{"formula": "zinc-blende GaAs", "sg": "F-43m", "case": "Cr on Ga's site, charge -1, spin 2, about Cs symmetry, nucleus: As with 3 Ga at 2.41 to 2.44 Å and 1 Cr at 2.49 Å, 2.49 Å from the atom with the most spin, mean of 2 alike", "xc": "DD-PBE0 on HSE06 geometries", "remark": "the isotropic part lacks core polarization", "⁷⁵As isotropic hyperfine coupling constant a_iso [MHz]": -22.1, "⁷⁵As dipolar hyperfine coupling A_dip (A∥ = A_iso + 2A_dip) [MHz]": -4.04}